Compound & Symmetry & Case & Method & Calculated energy gap [eV] & experiment \\
\hline
WIr7 & Fm-3m & - & HSEsol & 0.00 & - \\
hexagonal CaPtAs & P-6m2 & at the lattice parameters of LaPtAs & GGA-PBEsol & 0.00 & unstrained CaPtAs (I41md): band gap = 0 eV (a metal, no gap) \\